First-principles data

Crystal, Symmetry, Functional, Result
rhombohedral La8As3NTe4, R-3m, r²SCAN+rVV10, "electrons per atom (filled shells, Te 5p) 4.4; band centre from the Fermi level (filled shells, Te 5p) -3.43 eV"
orthorhombic Cs8As2Se, Immm, r²SCAN+rVV10, "electrons per atom (filled shells, Cs 5p) 5.9; band centre from the valence band top (filled shells, Cs 5p) -10.10 eV; electrons per atom (filled shells, As 4s) 1.8; band centre from the valence band top (filled shells, As 4s) -8.29 eV; electrons per atom (filled shells, As 4p) 4.8; band centre from the valence band top (filled shells, As 4p) -0.35 eV"
orthorhombic CrAu14Sb, Amm2, r2SCAN, "electrons per atom (filled shells, Sb 5p) 3.5; band centre from the Fermi level (filled shells, Sb 5p) -4.43 eV"
monoclinic C8H18Cd2Cl4N2O6, P2_1/c, r²SCAN+rVV10, "electrons per atom (filled shells, C 2p) 2.6; band centre from the valence band top (filled shells, C 2p) -5.44 eV; electrons per atom (filled shells, O 2p) 4.9; band centre from the valence band top (filled shells, O 2p) -3.34 eV; electrons per atom (filled shells, Cl 3p) 5.7; band centre from the valence band top (filled shells, Cl 3p) -1.24 eV"
LaPtSn3, P21/m, r2SCAN, "electrons per atom (filled shells, Sn 5s) 1.5; band centre from the Fermi level (filled shells, Sn 5s) -7.46 eV; electrons per atom (filled shells, Sn 5p) 2.6; band centre from the Fermi level (filled shells, Sn 5p) -3.16 eV"
orthorhombic ThAu, Cmcm, r2SCAN, "electrons per atom (filled shells, Th 6d) 2.9; band centre from the Fermi level (filled shells, Th 6d) -2.37 eV; electrons per atom (filled shells, Th 5f) 0.5; band centre from the Fermi level (filled shells, Th 5f) -1.97 eV; electrons per atom (filled shells, Au 5d) 9.4; band centre from the Fermi level (filled shells, Au 5d) -5.42 eV"
orthorhombic SrEr2Se4, Pnma, r²SCAN+rVV10, "electrons per atom (filled shells, Er 5d) 1.8; electrons per atom (filled shells, Se 4p) 4.9; band centre from the valence band top (filled shells, Se 4p) -2.03 eV"
orthorhombic YbNiIr, Imma, r2SCAN, "electrons per atom (filled shells, Ir 5d) 8.0; band centre from the Fermi level (filled shells, Ir 5d) -2.96 eV"
monoclinic Cu2GeSe3, Cc, r2SCAN, "electrons per atom (filled shells, Cu 3d) 9.8; band centre from the valence band top (filled shells, Cu 3d) -2.29 eV; electrons per atom (filled shells, Ge 4s) 1.4; band centre from the valence band top (filled shells, Ge 4s) -10.07 eV; electrons per atom (filled shells, Ge 4p) 2.2; electrons per atom (filled shells, Se 4p) 4.6"
triclinic C19H16FeOS, P1, r²SCAN+rVV10, "electrons per atom (filled shells, Fe 3d) 6.7; band centre from the valence band top (filled shells, Fe 3d) -0.62 eV; electrons per atom (filled shells, H 1s) 0.7; band centre from the valence band top (filled shells, H 1s) -6.89 eV; electrons per atom (filled shells, C 2p) 2.8; band centre from the valence band top (filled shells, C 2p) -5.51 eV"
Hf2Rh5Ge, Pbam, r2SCAN, "electrons per atom (filled shells, Hf 5d) 2.8; band centre from the Fermi level (filled shells, Hf 5d) -3.32 eV; electrons per atom (filled shells, Rh 4d) 8.3; band centre from the Fermi level (filled shells, Rh 4d) -2.79 eV; electrons per atom (filled shells, Ge 4s) 1.3; band centre from the Fermi level (filled shells, Ge 4s) -9.84 eV"
Na4Au2BiAs, Amm2, r2SCAN, "electrons per atom (filled shells, As 4s) 1.8; band centre from the valence band top (filled shells, As 4s) -10.36 eV; electrons per atom (filled shells, As 4p) 4.3; band centre from the valence band top (filled shells, As 4p) -2.07 eV"
rhombohedral CsTlB2I8, R-3, r²SCAN+rVV10, "electrons per atom (filled shells, Cs 5p) 6.0; band centre from the valence band top (filled shells, Cs 5p) -7.34 eV; electrons per atom (filled shells, Tl 6s) 2.0; band centre from the valence band top (filled shells, Tl 6s) -4.03 eV; electrons per atom (filled shells, Tl 6p) 0.9; electrons per atom (filled shells, B 2p) 2.3"
tetragonal Sr2PdPt4As3, P-4m2, r2SCAN, "electrons per atom (filled shells, Pd 4d) 9.5; band centre from the Fermi level (filled shells, Pd 4d) -2.49 eV; electrons per atom (filled shells, Pt 5d) 9.0; band centre from the Fermi level (filled shells, Pt 5d) -3.48 eV; electrons per atom (filled shells, As 4s) 1.7; band centre from the Fermi level (filled shells, As 4s) -11.85 eV"
Ra2AuInO4, P4/mmm, r2SCAN, "electrons per atom (filled shells, Au 5d) 9.4; band centre from the valence band top (filled shells, Au 5d) -3.19 eV; electrons per atom (filled shells, In 5s) 0.5; band centre from the valence band top (filled shells, In 5s) -5.49 eV; electrons per atom (filled shells, In 5p) 0.7; band centre from the valence band top (filled shells, In 5p) -3.71 eV"
hexagonal LaSi10, P6_3/mmc, r2SCAN, "electrons per atom (filled shells, La 5d) 2.1; band centre from the Fermi level (filled shells, La 5d) -3.85 eV; electrons per atom (filled shells, La 4f) 0.3; band centre from the Fermi level (filled shells, La 4f) -1.73 eV; electrons per atom (filled shells, Si 3p) 2.7; band centre from the Fermi level (filled shells, Si 3p) -4.35 eV"
FeZrF6, Immm, r²SCAN+U, "electrons per atom (filled shells, Fe 3d) 6.1; band centre from the valence band top (filled shells, Fe 3d) -3.35 eV; electrons per atom (filled shells, Zr 4d) 1.5; band centre from the valence band top (filled shells, Zr 4d) -6.40 eV; electrons per atom (filled shells, F 2p) 5.6; band centre from the valence band top (filled shells, F 2p) -5.44 eV"
HfFeSn, Cmcm, r2SCAN, "electrons per atom (filled shells, Hf 5d) 3.3; band centre from the Fermi level (filled shells, Hf 5d) -2.39 eV; electrons per atom (filled shells, Fe 3d) 6.9; band centre from the Fermi level (filled shells, Fe 3d) -2.30 eV; electrons per atom (filled shells, Sn 5s) 1.3; band centre from the Fermi level (filled shells, Sn 5s) -8.54 eV"
monoclinic La4BiSb2Se, P2/m, r²SCAN+rVV10, "electrons per atom (filled shells, La 5d) 2.0; electrons per atom (filled shells, La 4f) 0.2; band centre from the Fermi level (filled shells, La 4f) -1.91 eV; electrons per atom (filled shells, Bi 6s) 1.5; band centre from the Fermi level (filled shells, Bi 6s) -10.79 eV; electrons per atom (filled shells, Bi 6p) 3.7"
Y2Pd2B2CN, P4mm, r2SCAN, "electrons per atom (filled shells, C 2p) 3.3; band centre from the Fermi level (filled shells, C 2p) -3.16 eV; electrons per atom (filled shells, N 2p) 4.1; band centre from the Fermi level (filled shells, N 2p) -4.98 eV"
monoclinic ZrTe2Br5, C2/m, r²SCAN+rVV10, "electrons per atom (filled shells, Zr 4d) 2.5; electrons per atom (filled shells, Te 5s) 1.9; band centre from the valence band top (filled shells, Te 5s) -10.53 eV; electrons per atom (filled shells, Te 5p) 3.7; band centre from the valence band top (filled shells, Te 5p) -2.28 eV; electrons per atom (filled shells, Br 4p) 5.4"
rhombohedral Y4Rh2Pt, R-3m, r2SCAN, "electrons per atom (filled shells, Y 4d) 2.0; band centre from the Fermi level (filled shells, Y 4d) -2.26 eV; electrons per atom (filled shells, Rh 4d) 8.4; band centre from the Fermi level (filled shells, Rh 4d) -2.44 eV; electrons per atom (filled shells, Pt 5d) 9.0; band centre from the Fermi level (filled shells, Pt 5d) -3.74 eV"
orthorhombic Sr2CrO4, Pna2_1, r²SCAN+U, "electrons per atom (filled shells, Cr 3d) 4.0; band centre from the valence band top (filled shells, Cr 3d) -3.68 eV; electrons per atom (filled shells, O 2p) 5.1; band centre from the valence band top (filled shells, O 2p) -3.55 eV"
tetragonal GdCuSb2, P4/nmm, r2SCAN, "electrons per atom (filled shells, Sb 5s) 1.6; band centre from the Fermi level (filled shells, Sb 5s) -9.61 eV; electrons per atom (filled shells, Sb 5p) 3.6; band centre from the Fermi level (filled shells, Sb 5p) -3.12 eV"